DFT results

1. Ga-doped Ge (10^20.27 cm⁻³) grown at 720 °C: VASP (PBEsol with hybrid band edges) log10 of the p-type carrier density in 1/cm³ 20.27
2. tetragonal As1 Cs1 Rh2 Sb1 (I4mm): DFT-PBE heat of formation -0.56 eV atom⁻¹
3. tetragonal Li1 O3 Pa1 (I4₁/amd): r2SCAN+rVV10 heat of formation -3.45 eV atom⁻¹
4. cubic Au4 Pb1 Th1 (F-43m), (1 1 1) surface plane: DFT-r2SCAN E_surf 0.76 J/m²
5. orthorhombic ordered In₀.₅Al₁.₅O₃ (Pna2₁): DFT-r2SCAN heat of formation -2.90 eV atom⁻¹
6. delafossite CuInO2 (R-3m): DFT-HSE06 calculated energy band gap 1.69 eV
7. tetragonal Cu2 Er1 Ga2 (I4/mmm), hydrogen interstitial: DFT-r2SCAN (remark: 4f moments left out) binding energy of a single interstitial H atom -0.09 eV, relaxation volume of one H interstitial 2.0 Å³, change in total magnetic moment of the cell on adding one H atom 0.00 μB
8. tetragonal B1 Pt3 Th1 (P4mm), (0 0 1) surface plane: r2SCAN+rVV10 E_surf 1.65 J/m²
9. orthorhombic Br1 Cu3 S1 (Fmm2): DFT-r2SCAN heat of formation -0.16 eV atom⁻¹
10. orthorhombic Cu2 Ni5 (Immm): DFT-r2SCAN magnetization M 0.45 μB per atom
11. CaNi4Zn2 (P42/mnm): DFT-r2SCAN (remark: the magnetic order is undecided) magnetization M 0.00 μB per atom
12. cubic Fe1 Mn1 O6 Sr2 (Fm-3m): r2SCAN+U magnetization M 0.76 μB per atom
13. Cu2O, doped with 10^18 cm⁻³ Na, grown at 1100 °C with anion share 1: VASP (PBEsol) acceptor binding energy 0.145 eV
14. trigonal Br1 Cl1 Mn1 (P3m1): r2SCAN+rVV10 volume 24.4 Å3/atom
15. tetragonal Be1 Ge1 Hg1 S4 (I-4), (0 0 1) surface plane: DFT-r2SCAN semilocal ionisation potential IP = E_vac − EV 6.77 eV, semilocal EA 4.77 eV
16. Ge/SiGe heterostructure with SiGe at −1% strain: VASP (LAK) (remark: positive if it keeps its carrier in the second material) valence band offset -0.534 eV, offset between the conduction band minima 0.239 eV
17. orthorhombic Cl4 Li2 Mg1 (Cmmm): DFT-r2SCAN EST(h⁺) 0.95 eV, position of the hole polaron level relative to the valence band edge 2.65 eV
18. monoclinic F9 Pb1 Ta1 (C2/c): optB86b-vdW E_hull (compound itself excluded from the hull) 31 meV/atom
19. monoclinic Ba6 Nb2 O11 (Cm): DFT-r2SCAN ρ 5.77 g/cc, E_hull (compound itself excluded from the hull) 46 meV/atom, energy of cohesion 6.00 eV atom⁻¹; vs observed: Ba6 Nb2 O11 (phase not stated): density 5.98 g/cm³
20. orthorhombic F4 Li2 Ni1 (Cmmm): a learned potential, on slabs that it relaxed and DFT didn't area-weighted surface energy of the Wulff shape (MLIP-relaxed slabs, no DFT relaxation) 0.42 J/m², percentage area of the dominant form in the equilibrium habit, from slabs optimised with a machine-learned interatomic potential and not DFT 33 %, equilibrium morphology flatness from MLFF-optimised slabs without DFT re-optimisation 1.01, equilibrium morphology elongation (slabs optimised with an ML potential, not with DFT) 1.14, equilibrium morphology sphericity (slabs optimised by ML potential, not by DFT) 0.92
21. crystal of CuScO₂ with magnesium doping of 10^16.6 per cm³, thermally annealed at 450 °C following 450 °C growth at anion share 1 and copper share 1 under hydrogen at 10^−1 bar: our DFT code (r2SCAN) (remark: hydrogen from H2 or its compound with the anion, whichever gives it the lower chemical potential) acceptor binding energy 0.256 eV
22. BiCuMnO6 (P312): DFT-r2SCAN site magnetic moment (max.) 2.40 μB, magnetization 0.12 T, abs(P(EF)) 51 %, energetic preference for ferromagnetism over the lowest-lying alternative ordering -58 meV per magnetic atom
23. tetragonal Bi2 Hf4 Na1 Os1 (I4/mcm), (1 1 0) surface plane: DFT-r2SCAN work function Φ 3.35 eV
24. hexagonal Al1 O3 Sc1 (P6₃cm): DFT-r2SCAN calculated lowest direct bandgap 5.27 eV